Calculated properties

When orthorhombic Hf2 Nb1 Rh6 Zn3 [No. 71] (uniaxial [010] strain of -1.5%) is calculated with DFT-PBEsol (remark: without LO-TO splitting), the top optical phonon is 226 cm⁻¹.

We ran DFT-PBEsol on HgZnCdSe3 [Cc] (+1% uniaxial strain along [010]) (remark: without LO-TO splitting) and found that its top optical phonon is 209 cm⁻¹.

When rhombohedral Al6 Si5 [No. 167] is calculated with DFT-HSE06 (remark: without LO-TO splitting), the top optical phonon is 440 cm⁻¹.

We ran DFT-r2SCAN on tetragonal ordered Mg₀.₅Cd₀.₅Se [No. 115] ((100) biaxial strain, ε = +0.75%) (remark: without LO-TO splitting) and found that its top optical phonon is 313 cm⁻¹.

When orthorhombic Co2 Fe3 Ni1 [No. 65] is calculated with DFT-PBEsol (remark: without LO-TO splitting), the top optical phonon is 303 cm⁻¹.

We ran MACE-MPA-0 (machine-learned potential) on tetragonal Nb1 Pd2 V1 [No. 123] (constrained to the TaNbPd₂ lattice) (remark: without LO-TO splitting) and found that its top optical phonon is 175 cm⁻¹.

When TiNiCuAl [F-43m] (+1% biaxial strain in the (001) plane, other dimensions held) is calculated with MACE-MPA-0 (machine-learned potential) (remark: without LO-TO splitting), the top optical phonon is 274 cm⁻¹.

We ran SevenNet-l3i5 (machine-learned potential) on Ti2RhPtSi2 [P-6m2] (on the lattice of Ti2RhPtGa2) (remark: without LO-TO splitting) and found that its top optical phonon is 259 cm⁻¹.

We ran DFT-PBEsol on cubic Ni2 Ti1 [No. 227] (+1.6% [001] uniaxial strain, lateral dimensions fixed) (remark: without LO-TO splitting) and found that its top optical phonon is 408 cm⁻¹.

When rhombohedral Cl6 Rb1 Re1 [No. 148] ((101̄0) biaxial strain, ε = -1%) is calculated with DFT-PBEsol (remark: without LO-TO splitting), the top optical phonon is 374 cm⁻¹.

We ran GFN1-xTB (tight binding) on orthorhombic ordered BeTe₀.₇₅Se₀.₂₅ [No. 38] ((010) biaxial strain, ε = +3%) (remark: without LO-TO splitting) and found that its top optical phonon is 669 cm⁻¹.

We ran DFT-r2SCAN on TiSe2 [P21/c] (remark: without LO-TO splitting) and found that its top optical phonon is 282 cm⁻¹.

We ran MACE-MPA-0 (machine-learned potential) on CuAl2-type iron digermanide (remark: without LO-TO splitting) and found that its top optical phonon is 244 cm⁻¹.

When tetragonal Hf1 Mn1 Ru2 [No. 123] (constrained to the NbMnRu₂ lattice) is calculated with MACE-MPA-0 (machine-learned potential) (remark: without LO-TO splitting), the top optical phonon is 237 cm⁻¹.

We ran DFT-HSE06 on Al4AsSbBi2 [P2/m] (at 1 GPa) (remark: without LO-TO splitting) and found that its top optical phonon is 283 cm⁻¹.

When Ga4PAs2Bi [Amm2] is calculated with DFT-r2SCAN (remark: without LO-TO splitting), the top optical phonon is 326 cm⁻¹.